Computed values

inverse Heusler Fe2CoSi(110) surface, 7.8 Å thick by r²SCAN+rVV10 (remark: doubtful) → D(E) averaged from about 0.2 eV below to about 0.2 eV above EF 0.524 states/eV per atom, spin polarisation near the Fermi level -38.28 %
Ti2Ni (I4/mmm) by HSE06 → D(E) averaged from about 0.2 eV below to about 0.2 eV above EF 0.521 states/eV per atom, average electron speed at the Fermi level 5.063 10⁵ m/s